Calculated properties

formula & symmetry & functional & frequency of the highest phonon mode [1/cm] & phonon band centre [1/cm] & Debye temperature from the mean phonon frequency [K] & largest phonon band gap [1/cm] & vibrational zero-point energy [meV per atom] & gravimetric heat capacity at constant volume (298 K) [J g⁻¹ K⁻¹] \\
\hline
zinc orthoarsenite & Pbam, No. 55 & DFT (r2SCAN) & 812 & 336 & 644 & 82 & 62.5 & 0.482 \\